According to harmonic transition-state theory on rev-vdW-DF2, the reaction Ru(cod)(CO)3* → Ru(cod)(CO)2* + CO* on Ru(0001) precovered with 7.5 CO per nm² (1.59 nm² cell, cod: 1,5-cyclooctadiene) (remark: this method missed its lab check on clean surfaces' barriers; may be too fast, as any rise to the separated fragments isn't counted) has a log10 of the reaction probability per collision from the gas (300 °C, if the layer doesn't block it) of 0.0. At the transition-state theory with Eckart tunneling on ωB97M-V//ωB97X-D3(BJ) level, the homogeneous gas reaction Ta(CH$_{3}$)$_{3}$Cl$_{2}$ + GeH$_{3}$ → Ta(CH$_{3}$)$_{3}$Cl + GeH$_{3}$Cl (abstraction route) (remark: not checked against measurements; a structure keeps a stray imaginary mode; strong spin-orbit coupling is left out) shows a log10 of the reaction probability per collision (100 °C, high-pressure limit) of -7.4, a log10 of the reaction probability per collision (200 °C, high-pressure limit) of -6.8, a log10 of the reaction probability per collision (300 °C, high-pressure limit) of -6.3 and a log10 of the reaction probability per collision (400 °C, high-pressure limit) of -6.0. According to G0W0@ωB97X-D3(BJ)//ωB97X-D3(BJ), gaseous acac (name: the neutral radical of the acetylacetonato ligand) (remark: not checked against measurements) has a binding energy of occupied level 7 (counted from the highest, with levels of like energy grouped) of 13.1 eV, a binding energy of occupied level 8 (counted from the highest, with levels of like energy grouped) of 13.5 eV, a binding energy of occupied level 9 (counted from the highest, with levels of like energy grouped) of 13.7 eV, a binding energy of occupied level 10 (counted from the highest, with levels of like energy grouped) of 13.9 eV, a binding energy of occupied level 11 (counted from the highest, with levels of like energy grouped) of 14.5 eV and a binding energy of occupied level 12 (counted from the highest, with levels of like energy grouped) of 14.9 eV. At the RPBE on r²SCAN+rVV10 geometries level, a shorted capacitor of polar (Pca21) Hf0.5Zr0.5O2 (001) between Ti-ended TiN(111) electrodes (8 cation planes thick, ordered alloy, rock-salt TiN strained to fit the film, abrupt single-domain model, polarization counted from cubic fluorite, with 1/6 O added for each outermost cation at its top interface, at the top electrode) (remark: the same calculation in r2SCAN+rVV10 missed its lab check; sensitive to spin; includes any change in the interface's bonding) shows a change in the electron barrier on polarization switching (pointing away from the electrode minus toward it) of 0.12 eV. At the LAK on r²SCAN geometries level, Si-doped BAs (F-43m, 3.12% of As sites substituted, 1.1×10²¹ cm⁻³) (periodic array of neutral dopants, at the undoped r2SCAN lattice, no spin-orbit coupling) (remark: not checked against measurements) shows a Fermi level below the valence band edge (undoped host with as many holes in jellium) of 0.385 eV. At the PBEsol ΔSCF on r²SCAN+rVV10 geometries level, a surface Ta atom (bonded to 5 N, and to Cl of the adsorbate; 0.7 Å below the adsorbate-free surface's top heavy atom; one of 2 alike) beside intact adsorbed MoCl5 on clean, distorted cubic TaN(100) surface (coverage 0.65 per nm²) (remark: its lab check passed, but had no case like this; the thin slab distorts; the surface is metastable, as it has a lower form; may be in another magnetic state; the slab is probably too thin, so it may be 0.4 eV off) shows a core-level Ta 4f7/2 binding-energy shift (relative to the substrate's own line) of -0.02 eV. At the G0W0@ωB97X-D3(BJ)//ωB97X-D3(BJ) level, gaseous Ru(CO)3(CNMe) (name: tricarbonyl(methyl isocyanide)ruthenium) (remark: not checked against measurements) shows a binding energy of occupied level 13 (counted from the highest, with levels of like energy grouped) of 18.6 eV, a binding energy of occupied level 14 (counted from the highest, with levels of like energy grouped) of 19.1 eV, a binding energy of occupied level 15 (counted from the highest, with levels of like energy grouped) of 25.6 eV, a binding energy of occupied level 16 (counted from the highest, with levels of like energy grouped) of 30.5 eV and a binding energy of occupied level 17 (counted from the highest, with levels of like energy grouped) of 33.9 eV. At the LAK on r²SCAN geometries level, a Zn atom (bonded to 4 O; to 5 O without the defect; 2.31 Å from the defect) at an O vacancy holding one H (charge +1; as H on metal; the missing O was bonded to 2 In and 2 Zn; nearest metals Zn at 1.9 Å, In at 2.0 Å, Zn at 2.3 Å, In at 2.4 Å and Ga at 3.4 Å) in a-InGaZnO$_{4}$ cooled at a rate of 3 × 10¹² K/s (remark: such values missed their lab check; a learned potential made the glass) shows a quadrupole coupling C_Q of ⁶⁷Zn of 27.0 MHz. According to ωB97M-V/SMD//B3LYP-D4, the intermediate in the aqueous cleavage of the Al-N bond of Al(OH)F(H2O)-NHAl(OH)2(H2O) (a cluster model of AlN) by H3PO4 (3 further explicit waters, etchant at 1 mol/L, a path on which the metal first binds the new group; at this point: with the bond whole and a new group other than water on the metal) has a Al-N Wiberg bond order (bond to the leaving group) of 0.40, an intrinsic atomic orbital charge on the central Al of 1.47 e and an intrinsic atomic orbital charge on the leaving N of -1.04 e. According to optB88-vdW on rev-vdW-DF2 geometries, an ordered monolayer of the sulfonic acid C6H6O3S (R-SO3H → RSO3* + ½ H2, R = phenyl) on bare Al(111) (4.15 molecules per nm², 2 per cell) (remark: not checked against measurements; noisy by about 0.05 eV) has a work function of the uncoated surface of 4.21 eV. At the r²SCAN with HSE06 band edges level, copper incorporated on the zinc sublattice in ordered Mg$_{0.25}$Zn$_{0.75}$Se (P$\bar{4}$3m, No. 215) (an ordered alloy, with the pure elements as reservoirs) (remark: not checked against measurements) shows a formation energy with Fermi level in mid gap of 1.64 eV and a most stable charge with Fermi level in mid gap of -1 e. According to BEEF-vdW on rev-vdW-DF2 geometries, an ordered monolayer of the thiol C12H26S (R-SH → RS* + H*, R = dodecyl, H* on a surface anion) on bare tetragonal SrTiO3(001), SrO-ended (4.95 molecules per nm², 3 per cell) (remark: not checked against measurements; protons moved, so the layer isn't quite the equation's product) has a reaction energy per molecule (from the uncoated surface and the gas, negative if favourable) of -1.70 eV. According to binary-encounter-Bethe (BEB) theory on G0W0 levels//ωB97X-D3(BJ), gaseous GaFI (name: fluoroiodogallium) (remark: not checked against measurements) has a total electron-impact ionization cross section at 70 eV of 9.37 Å², a total electron-impact ionization cross section at 100 eV of 9.03 Å², a total electron-impact ionization cross section at 200 eV of 7.27 Å², a total electron-impact ionization cross section at 500 eV of 4.49 Å² and a total electron-impact ionization cross section at 1000 eV of 2.82 Å². According to PBEsol on HSE06 geometries, Tc on Al's site in wurtzite AlN (P63mc) (charge -2, spin 2, about Cs symmetry, nucleus: Tc with 4 N at 2.13 to 2.28 Å, part of the defect and with the most spin) (remark: not checked against measurements) has a quadrupole coupling eQVzz/h of ⁹⁹Tc of 32.4 MHz. At the DD-PBE0 on HSE06 geometries level, Co on La's site in hexagonal La2O3 (P-3m1) (charge -1, spin 3/2, about C3v symmetry, nucleus: La with 8 O at 2.35 to 3.24 Å, 5.32 Å from the atom with the most spin) shows a net spin on the atom (in its Voronoi cell) of 0.002 electrons. At the ωB97M-V/C-PCM//B3LYP-D4 level, the aqueous reaction H5FO9Si6 (SMILES F[Si]12O[SiH]3O[SiH]4O[SiH](O3)O[SiH](O[SiH](O4)O1)O2) + H2O → H7FO10Si6 (SMILES O[SiH]1O[SiH]2O[SiH](O1)O[SiH]1O[SiH](O2)O[Si](O)(F)O1) (undissociated molecules at 1 mol/L in pure water, no explicit solvent) (remark: checked against only a few measurements) shows a Gibbs energy of reaction at 25 °C of 10.0 kJ/mol. According to r²SCAN+rVV10, the band of the bend of OH bonded to Al and Si (mixed with the rock of CH3 bonded to Al; the lower in wavenumber of 2 such; one mode per cell) at the reacting site after the step O-SiMe3* + AlMe3 → O-AlMe2* + SiMe4 (earlier: SiMe3(NMe2) binds at O-H and loses NMe2 as HNMe2) on α-cristobalite SiO$_{2}$(101) with a single-silanol density of 4.9 nm⁻² (1.6 nm² cell) (remark: not checked against measurements; the product may have lower forms; less sure, as it couples to atoms that were held) has an infrared intensity (per cell, field normal to the surface) of 6.8 km/mol. According to binary-encounter-Bethe (BEB) theory on G0W0 levels//ωB97X-D3(BJ), gaseous P(NH2)(OtBu)2 (name: aminobis(tert-butoxy)phosphine) (remark: not checked against measurements) has a total electron-impact ionization cross section at 10 eV of 0.254 Å², a total electron-impact ionization cross section at 12 eV of 1.09 Å², a total electron-impact ionization cross section at 15 eV of 4.10 Å², a total electron-impact ionization cross section at 20 eV of 11.3 Å², a total electron-impact ionization cross section at 30 eV of 22.1 Å² and a total electron-impact ionization cross section at 50 eV of 31.1 Å². At the r²SCAN+rVV10//rev-vdW-DF2 level, the reaction Al(Me-amd)I2* → AlI2* + Me-amd* on Al/Cu-terminated θ-CuAl2(101) (Me-amd: N,N'-dimethylacetamidinate) (remark: this method puts whole depositions too far uphill) shows a reaction energy (each species adsorbed separately) of 0.46 eV. According to PBEsol with a finer k-mesh on r²SCAN+rVV10 geometries, (0001)-oriented wurtzite Al$_{0.86}$B$_{0.14}$N between short-circuited silicon-terminated NiSi$_{2}$(111) electrodes (8 cation planes thick, ordered alloy with zigzag chains of the rarer cation, fluorite-type NiSi2 strained to fit the film, abrupt single-domain model) (remark: the same calculation in HSE06 missed its lab check; the electrode is strained by up to 5.8%; an electrode reconstructed) has an electron barrier (interface that the polarization points away from) of 1.77 eV, an electron barrier (interface that the polarization points toward) of 2.38 eV, a hole barrier (interface that the polarization points away from) of 2.73 eV and a hole barrier (interface that the polarization points toward) of 2.12 eV. At the LAK on r²SCAN geometries level, an H on metal at an O vacancy holding two H (charge 0) in gallium zinc oxide (amorphous, 1 Ga per 5 Zn) (remark: such values missed their lab check, which had only other elements; a learned potential made the glass; most sites include a lasting rearrangement of the glass) shows a size of the quadrupole coupling C_Q of ²H (mean over 16 sites) of 0.063 MHz, a size of the quadrupole coupling C_Q of ²H (lowest of 16 sites) of 0.040 MHz, a size of the quadrupole coupling C_Q of ²H (highest of 16 sites) of 0.094 MHz, a scatter (1σ) of the size of the quadrupole coupling C_Q of ²H (over 16 sites) of 0.016 MHz, a size of the quadrupole coupling C_Q of ²H (mean over the 6 sites where it's bonded to 1 Ga and 1 Zn) of 0.070 MHz and a size of the quadrupole coupling C_Q of ²H (mean over the 6 sites where it's bonded to 2 Zn) of 0.065 MHz. At the r²SCAN level, an O atom (bonded to 3 Ga; 2.88 Å from the defect) at interstitial H (charge +1; as a hydroxyl; nearest metals Ga at 2.3 Å, Ga at 2.4 Å, Ga at 2.5 Å, Ga at 2.6 Å and Ga at 3.4 Å) in gallium zinc oxide (amorphous, 5 Ga per 1 Zn) (remark: such values missed their lab check; a learned potential made the glass; includes a lasting rearrangement of the glass) shows a quadrupole coupling C_Q of ¹⁷O of 6.52 MHz and a field-gradient asymmetry η of 0.31. According to r²SCAN, cubic SrTiO3 (Pm-3m) with H on 2.08% of the O sites (1.0×10²¹ cm⁻³) (periodic array of neutral dopants, at the undoped r2SCAN lattice, no spin-orbit coupling) (remark: not checked against measurements) has a band velocity relative to the undoped band's (corrected for the array's band folding, at the Fermi surface) of 0.95, a spectral weight kept by the unfolded band (at the Fermi surface) of 98 %, a share of the band on H (at the Fermi surface) of 0.0 % and a share of the band on the replaced atom before doping (at the Fermi surface) of 0.0 %. According to r²SCAN+rVV10, the etch step *RhF3 + *F → RhF4(g) (the Rh is an adatom, and takes F from the terrace) on Rh(111) with 1.0 F per nm² on its terrace (0.99 nm² cell) (remark: r2SCAN+rVV10's magnetism here may be an artefact; the initial surface has a lower form; the open-shell product is less sure) has a zero-point correction to the reaction energy (to the separated products) of 0.00 eV. At the r²SCAN level, the complex formed by an aluminum vacancy defect and nitrogen incorporated on the oxygen sublattice in α-Al$_{2}$O$_{3}$ (R$\bar{3}$c, No. 167) (charge -1, C1 symmetry, atom: the defect's N, with 1 O and 2 Al as neighbours) shows a single-atom (Einstein) wavenumber (stiffest axis, with all other atoms held) of 716 cm-1, a single-atom (Einstein) wavenumber (middle axis, with all other atoms held) of 636 cm-1 and a single-atom (Einstein) wavenumber (softest axis, with all other atoms held) of 441 cm-1. At the RPBE//rev-vdW-DF2 level, the reaction SiH3N(CH3)2* → N(CH3)2* + SiH3* on Ni-terminated δ-Ni2Si(100) (axes b < a < c) precovered with 5.7 CO per nm² (1.05 nm² cell) (remark: the layer rearranges into a higher form than its reference, and a lower one may exist; an adsorbed state may be short-lived; it may split as it lands; only an estimate, as no saddle converged) shows an activation barrier from the adsorbed reactant of 1.54 eV. At the transition-state theory on HSE06-D3(BJ) on r²SCAN+rVV10 geometries level, one Ar atom on free-standing monolayer 1H-MoSe2 with O in place of one Se of the upper face (remark: not checked against measurements; bonds of the sheet break open; new bonds form within the sheet; assumes that the spin changes freely; rough, by a factor of ten or more; no tunnelling) shows a log10 of the rate of crossing the barrier through the sheet in s⁻¹ (per opening, from the gas at 1 bar, 25 °C) of -130.4 and a log10 of the rate of crossing the barrier through the sheet in s⁻¹ (per opening, from the gas at 1 bar, 400 °C) of -54.4. According to r²SCAN on HSE06 geometries, B on Si's site next to Sc on Si's site in 4H-SiC (P63mc) (4H polytype, charge -1, spin 1/2, on the hexagonal site of Si and the quasi-cubic site of Si, about Cs symmetry, nucleus: Si with 4 C at 1.87 to 1.89 Å, 4.53 Å from the atom with the most spin, mean of 2 alike) (remark: the isotropic part lacks core polarization) has an isotropic ²⁹Si hyperfine coupling a of -9.92 MHz and an axial ²⁹Si hyperfine coupling b (A∥ = a + 2b) of -2.11 MHz. According to PBE0-D3(BJ) on r²SCAN+rVV10 geometries, one H2O molecule in amorphous GeO2 (remark: not checked against measurements; a learned potential made the glass; in some cells what the saddle joins is unconfirmed, or one of the path's saddles is unconfirmed, so the barrier may be too low, or a lower path may be missing, or the gas only turns or shifts at the saddle) has a barrier to permeation (highest point of the easiest path through the glass, relative to the free gas, median over 5 cells) of -0.01 eV and a barrier to diffusion (highest point of the easiest path through the glass, relative to the lowest site, median over 5 cells) of 0.68 eV. According to r²SCAN-D4/SMD//B3LYP-D4, the cleavage of the Ga–O bond by H$_{2}$SO$_{4}$ in water for the Ga(OH)$_{2}$(H$_{2}$O)-OGa(OH)$_{2}$(H$_{2}$O) cluster model of Ga$_{2}$O$_{3}$ (3 further explicit waters, etchant at 1 mol/L, its parts already together, a path on which the metal first binds the new group) (remark: this method missed its lab check; includes the metal's uptake of water; the metal may hold too few waters; forms with a further bridge, which can be much lower, were left out) has a Gibbs energy of the reactant complex relative to the separated reactants (25 °C) of -67.1 kJ/mol, a Gibbs energy of the first transition state relative to the separated reactants (Ga-O forms, 25 °C) of -46.9 kJ/mol, a Gibbs energy of the intermediate relative to the separated reactants (with the bond whole and a new group other than water on the metal, 25 °C) of -80.9 kJ/mol, a Gibbs energy of the second transition state relative to the separated reactants (Ga-O breaks and H transfer, 25 °C) of -29.2 kJ/mol and a Gibbs energy of the product complex relative to the separated reactants (25 °C) of -72.9 kJ/mol. At the DD-RSH-CAM level, indium incorporated on the hafnium sublattice in ordered Hf$_{0.5}$Zr$_{0.5}$O$_{2}$ (Cmmm, No. 65) (remark: this charge state isn't settled) shows a displacement of the In atom from the lattice site (charge +1) of 0.21 Å. At the RPBE//rev-vdW-DF2 level, the reaction MoCl5(g) + 13/6 SiH3CH3(g) → MoSi2(s) + 1/6 SiCl3CH3(g) + 2 CH4(g) + 9/2 HCl(g) (remark: this method missed its lab check, putting depositions too far uphill) shows an electronic reaction energy of -1.94 eV, a reaction free energy with each gas at 1 bar (200 °C) of -3.71 eV, a reaction free energy with each gas at 1 bar (300 °C) of -4.08 eV and a reaction free energy with each gas at 1 bar (400 °C) of -4.45 eV.